| Crystal | System | Method | Remark | Result |
|---|---|---|---|---|
| amorphous mixed oxide of indium, gallium and zinc in the atomic proportions 2:1:1 | O atom (neighbours Ga at 1.84 Å (which has 3 O), In at 2.13 Å (6 O), In at 2.15 Å (6 O); 3.07 Å from the defect) at an O vacancy (charge 0; the missing O was bonded to 1 In, 1 Ga and 1 Zn; nearest metals Zn at 1.5 Å, Ga at 1.7 Å, In at 2.1 Å, Ga at 2.9 Å and Zn at 3.5 Å) | LAK with a full core hole on r²SCAN geometries | such values missed their lab check; a learned potential made the glass | shift in the O K-edge absorption threshold with respect to the same atom without the defect -0.41 eV; O K-edge absorption centroid shift relative to the same atom without the defect 0.12 eV |
| amorphous In-Ga-Zn oxide (In:Ga:Zn = 4:1:1) | O atom (neighbours In at 2.10 Å (which has 5 O), In at 2.12 Å (5 O), In at 2.12 Å (5 O), In at 2.52 Å (6 O); 2.74 Å from the defect) at an O vacancy (charge +2; the missing O was bonded to 3 In and 1 Zn; nearest metals In at 2.3 Å, In at 2.4 Å, In at 2.4 Å, Zn at 2.7 Å and Ga at 3.6 Å) | r²SCAN with a full core hole | such values missed their lab check; a learned potential made the glass; includes a lasting rearrangement of the glass | shift in the O K-edge absorption threshold with respect to the same atom without the defect -0.21 eV; O K-edge absorption centroid shift relative to the same atom without the defect 0.03 eV |
| amorphous In-Ga-Zn oxide (In:Ga:Zn = 1:1:4) | O atom (neighbours Ga at 1.89 Å (which has 4 O), Zn at 1.91 Å (4 O), In at 2.13 Å (5 O); 2.3 Å from the defect) at an O vacancy (charge +2; the missing O was bonded to 1 In, 1 Ga and 1 Zn; nearest metals In at 2.3 Å, Zn at 2.5 Å, Ga at 2.7 Å, In at 3.4 Å and In at 3.5 Å) | r²SCAN with half a core hole | such values missed their lab check; a learned potential made the glass | shift in the O K-edge absorption threshold with respect to the same atom without the defect -0.18 eV; O K-edge absorption centroid shift relative to the same atom without the defect 0.10 eV |
| amorphous InGaZnO4 (cooled at 270 K/ps) | O atom (neighbours Zn at 1.88 Å (which has 4 O), Zn at 1.92 Å (4 O), Zn at 1.98 Å (4 O), Zn at 2.14 Å (5 O); 3.51 Å from the defect) at an O vacancy (charge 0; the missing O was bonded to 1 In, 1 Ga and 2 Zn; nearest metals Zn at 1.7 Å, Zn at 1.7 Å, Ga at 1.7 Å, In at 2.4 Å and In at 3.4 Å) | r²SCAN with half a core hole | such values missed their lab check; a learned potential made the glass; includes a lasting rearrangement of the glass | shift in the O K-edge absorption threshold with respect to the same atom without the defect -0.30 eV; O K-edge absorption centroid shift relative to the same atom without the defect 0.12 eV |
| amorphous In-Ga-Zn oxide (In:Ga:Zn = 1:2:1) | O atom (of a hydroxyl; neighbours Zn at 2.03 Å (which has 4 O), In at 2.14 Å (6 O), In at 2.44 Å (6 O); H at 0.973 Å; 0.97 Å from the defect) at interstitial H (charge +1; as a hydroxyl; nearest metals Zn at 2.4 Å, In at 2.6 Å, In at 2.6 Å, Ga at 2.9 Å and Ga at 3.0 Å) | r²SCAN with half a core hole | such values missed their lab check; a learned potential made the glass | shift in the O K-edge absorption threshold with respect to the same atom without the defect 1.61 eV; O K-edge absorption centroid shift relative to the same atom without the defect 1.15 eV |
| amorphous-phase In$_{2}$O$_{3}$ | O atom (neighbours In at 2.04 Å (which has 5 O), In at 2.07 Å (5 O), In at 2.16 Å (5 O); 2.89 Å from the defect) at an O vacancy (charge 0; the missing O was bonded to 4 In; nearest metals In at 1.6 Å, In at 2.1 Å, In at 2.1 Å and In at 2.7 Å) | LAK with a full core hole on r²SCAN geometries | such values missed their lab check; a learned potential made the glass; it may ionize in a larger cell | shift in the O K-edge absorption threshold with respect to the same atom without the defect -0.31 eV; O K-edge absorption centroid shift relative to the same atom without the defect 0.11 eV |
| amorphous mixed oxide of indium, gallium and zinc in the atomic proportions 10:1:1 | O atom (neighbours Ga at 1.86 Å (which has 4 O), In at 2.05 Å (5 O), In at 2.28 Å (6 O), In at 2.57 Å (6 O); 2.08 Å from the defect) at an O vacancy (charge +2; the missing O was bonded to 2 In and 1 Ga; nearest metals In at 2.0 Å, In at 2.2 Å, Ga at 2.3 Å, In at 3.6 Å and Zn at 3.8 Å) | LAK with a full core hole on r²SCAN geometries | such values missed their lab check; a learned potential made the glass; includes a lasting rearrangement of the glass | shift in the O K-edge absorption threshold with respect to the same atom without the defect -0.77 eV; O K-edge absorption centroid shift relative to the same atom without the defect 0.05 eV |
| amorphous mixed oxide of indium, gallium and zinc in the atomic proportions 3:1:1 | O atom (neighbours In at 2.01 Å (which has 5 O), In at 2.07 Å (5 O), In at 2.08 Å (6 O); 2.83 Å from the defect) at an O vacancy (charge 0; the missing O was bonded to 3 In; nearest metals In at 1.7 Å, In at 1.8 Å, In at 2.2 Å, In at 3.2 Å and Ga at 3.6 Å) | r²SCAN with half a core hole | such values missed their lab check; a learned potential made the glass | shift in the O K-edge absorption threshold with respect to the same atom without the defect -0.45 eV; O K-edge absorption centroid shift relative to the same atom without the defect 0.01 eV |
| amorphous mixed oxide of indium, gallium and zinc in the atomic proportions 1:1:2 | O atom (neighbours Ga at 1.86 Å (which has 4 O), Zn at 1.97 Å (4 O), In at 2.04 Å (5 O); 3.13 Å from the defect) at an O vacancy (charge 0; the missing O was bonded to 1 In and 2 Ga; nearest metals Ga at 1.5 Å, Ga at 1.6 Å, In at 2.3 Å, Zn at 3.1 Å and Ga at 3.4 Å) | r²SCAN with a full core hole | such values missed their lab check; a learned potential made the glass | shift in the O K-edge absorption threshold with respect to the same atom without the defect -0.69 eV; O K-edge absorption centroid shift relative to the same atom without the defect 0.08 eV |
| amorphous mixed oxide of indium, gallium and zinc in the atomic proportions 5:1:6 | O atom (neighbours In at 2.12 Å (which has 4 O), In at 2.19 Å (5 O), In at 2.26 Å (4 O), In at 2.46 Å (5 O); 2.33 Å from the defect) at an O vacancy (charge 0; the missing O was bonded to 4 In; nearest metals In at 1.5 Å, In at 2.1 Å, In at 2.2 Å, In at 2.6 Å and Zn at 3.7 Å) | r²SCAN with half a core hole | such values missed their lab check; a learned potential made the glass | shift in the O K-edge absorption threshold with respect to the same atom without the defect -0.26 eV; O K-edge absorption centroid shift relative to the same atom without the defect -0.06 eV |
| amorphous In-Ga mixed oxide with a molar In-to-Ga ratio of 1:1 | O atom (neighbours Ga at 1.87 Å (which has 4 O), In at 2.04 Å (4 O), In at 2.20 Å (4 O); 2.53 Å from the defect) at an O vacancy (charge 0; the missing O was bonded to 3 In; nearest metals In at 1.8 Å, In at 2.0 Å, In at 2.0 Å, Ga at 3.2 Å and In at 3.6 Å) | LAK with a full core hole on r²SCAN geometries | such values missed their lab check; a learned potential made the glass | shift in the O K-edge absorption threshold with respect to the same atom without the defect -0.18 eV; O K-edge absorption centroid shift relative to the same atom without the defect -0.04 eV |
| amorphous mixed oxide of indium, gallium and zinc in the atomic proportions 2:1:2 | O atom (neighbours Ga at 1.88 Å (which has 4 O), Zn at 2.07 Å (4 O), In at 2.25 Å (6 O), In at 2.37 Å (5 O); 2.31 Å from the defect) at an O vacancy (charge +2; the missing O was bonded to 2 In and 1 Zn; nearest metals In at 2.1 Å, In at 2.4 Å, Zn at 2.7 Å, Ga at 3.1 Å and Zn at 3.4 Å) | LAK with a full core hole on r²SCAN geometries | such values missed their lab check; a learned potential made the glass | shift in the O K-edge absorption threshold with respect to the same atom without the defect -1.04 eV; O K-edge absorption centroid shift relative to the same atom without the defect -0.42 eV |
| amorphous mixed oxide of indium, gallium and zinc in the atomic proportions 1:3:2 | O atom (of a hydroxyl; neighbours Zn at 1.97 Å (which has 4 O), In at 2.11 Å (6 O); H at 0.984 Å; 0.98 Å from the defect) at interstitial H (charge +1; as a hydroxyl; nearest metals Zn at 2.5 Å, In at 2.7 Å, Zn at 2.8 Å, Ga at 3.0 Å and Zn at 3.0 Å) | r²SCAN with a full core hole | such values missed their lab check; a learned potential made the glass | shift in the O K-edge absorption threshold with respect to the same atom without the defect 2.25 eV; O K-edge absorption centroid shift relative to the same atom without the defect 0.87 eV |
| amorphous mixed oxide of indium, gallium and zinc in the atomic proportions 4:2:3 | O atom (of a hydroxyl; neighbours Zn at 1.94 Å (which has 5 O), In at 2.11 Å (5 O); H at 1.017 Å; 1.02 Å from the defect) at interstitial H (charge +1; as a hydroxyl; nearest metals Zn at 2.3 Å, In at 2.4 Å, Ga at 2.5 Å, Zn at 2.7 Å and In at 3.0 Å) | r²SCAN with half a core hole | such values missed their lab check; a learned potential made the glass; includes a lasting rearrangement of the glass | shift in the O K-edge absorption threshold with respect to the same atom without the defect 1.03 eV; O K-edge absorption centroid shift relative to the same atom without the defect 1.19 eV |
| amorphous mixed oxide of indium, gallium and zinc in the atomic proportions 5:1:3 | O atom (of a hydroxyl; neighbours Zn at 2.03 Å (which has 4 O), Zn at 2.08 Å (4 O), In at 2.28 Å (6 O); H at 0.996 Å; 1.0 Å from the defect) at interstitial H (charge +1; as a hydroxyl; nearest metals Zn at 2.3 Å, Zn at 2.6 Å, In at 2.6 Å, In at 2.6 Å and Ga at 2.8 Å) | r²SCAN with a full core hole | such values missed their lab check; a learned potential made the glass | shift in the O K-edge absorption threshold with respect to the same atom without the defect 2.25 eV; O K-edge absorption centroid shift relative to the same atom without the defect 1.13 eV |
| amorphous In-Zn mixed oxide with a molar In-to-Zn ratio of 1:3 | O atom (of a hydroxyl; neighbours Zn at 2.05 Å (which has 4 O), Zn at 2.09 Å (4 O), Zn at 2.13 Å (5 O); H at 0.968 Å; 0.97 Å from the defect) at interstitial H (charge +1; as a hydroxyl; nearest metals Zn at 2.3 Å, Zn at 2.4 Å, Zn at 2.5 Å, Zn at 2.6 Å and Zn at 2.7 Å) | r²SCAN with half a core hole | such values missed their lab check; a learned potential made the glass | shift in the O K-edge absorption threshold with respect to the same atom without the defect 2.11 eV; O K-edge absorption centroid shift relative to the same atom without the defect 1.13 eV |
| amorphous In-Zn mixed oxide with a molar In-to-Zn ratio of 1:1 | O atom (neighbours Zn at 1.94 Å (which has 4 O), Zn at 1.97 Å (4 O), In at 2.13 Å (6 O); 2.43 Å from the defect) at an O vacancy (charge +2; the missing O was bonded to 4 In; nearest metals In at 2.1 Å, In at 2.3 Å, In at 2.3 Å, In at 2.6 Å and Zn at 3.0 Å) | r²SCAN with a full core hole | such values missed their lab check; a learned potential made the glass | shift in the O K-edge absorption threshold with respect to the same atom without the defect -0.62 eV; O K-edge absorption centroid shift relative to the same atom without the defect -0.18 eV |
| amorphous In-Ga-Zn oxide (In:Ga:Zn = 1:3:6) | O atom (of those within 4 Å) whose 1s level changes most at an O vacancy (charge 0) | r²SCAN with a full core hole | such values missed their lab check; a learned potential made the glass; some sites may ionize in a larger cell; some sites include a lasting rearrangement of the glass | mean change in the oxygen K-edge X-ray absorption onset energy of the same atom on introducing the defect (17 sites) -0.33 eV; defect-induced shift of the O K-edge XAS onset for the same atom (lowest of 17 sites) -0.82 eV; O K-edge absorption onset shift relative to the same atom without the defect, maximum over 17 sites 0.29 eV; 1σ width of the distribution of O K-edge absorption onset shifts over 17 sites 0.29 eV; ΔE$_{onset}$ at the O K absorption edge (same atom, with defect minus without), mean over the 3 sites with 2 Ga + 1 Zn coordination -0.31 eV; ΔE$_{onset}$ at the O K absorption edge (same atom, with defect minus without), mean over the 6 sites with 1 Ga + 3 Zn coordination -0.40 eV |
| amorphous mixed oxide of indium, gallium and zinc in the atomic proportions 3:1:2 | O atom (of a hydroxyl; neighbours Zn at 2.01 Å (which has 5 O), Zn at 2.04 Å (4 O), Zn at 2.08 Å (5 O); H at 1.007 Å; 1.01 Å from the defect) at interstitial H (charge +1; as a hydroxyl; nearest metals Zn at 2.3 Å, Zn at 2.3 Å, Zn at 2.5 Å, In at 2.6 Å and In at 2.7 Å) | r²SCAN with half a core hole | such values missed their lab check; a learned potential made the glass | shift in the O K-edge absorption threshold with respect to the same atom without the defect 1.71 eV; O K-edge absorption centroid shift relative to the same atom without the defect 1.24 eV |
| amorphous Ga2O3 | O atom (of a hydroxyl; neighbours Ga at 1.88 Å (which has 4 O), Ga at 2.08 Å (5 O); H at 0.977 Å; 0.98 Å from the defect) at interstitial H (charge +1; as a hydroxyl; nearest metals Ga at 2.4 Å, Ga at 2.5 Å, Ga at 2.5 Å, Ga at 2.7 Å and Ga at 2.8 Å) | r²SCAN with a full core hole | such values missed their lab check; a learned potential made the glass | shift in the O K-edge absorption threshold with respect to the same atom without the defect 1.30 eV; O K-edge absorption centroid shift relative to the same atom without the defect 1.19 eV |
| amorphous In-Ga mixed oxide with a molar In-to-Ga ratio of 3:1 | O atom (neighbours Ga at 1.83 Å (which has 4 O), In at 2.12 Å (5 O), In at 2.14 Å (6 O); 3.62 Å from the defect) at an O vacancy (charge 0; the missing O was bonded to 2 In and 1 Ga; nearest metals Ga at 1.6 Å, In at 2.0 Å, In at 2.6 Å, In at 2.9 Å and In at 3.7 Å) | r²SCAN with half a core hole | such values missed their lab check; a learned potential made the glass | shift in the O K-edge absorption threshold with respect to the same atom without the defect -0.31 eV; O K-edge absorption centroid shift relative to the same atom without the defect 0.39 eV |